## cubic ReFe2In [Fm-3m, no. 225]
WC results
mean density of states in a window of roughly ±0.2 eV centred on E_F: 1.128 states/eV per atom
mean carrier speed at the Fermi energy: 2.060 10⁵ m/s
spin polarisation of the electronic states near the Fermi level: 33.82 %
largest on-site spin moment: 1.092 μ_B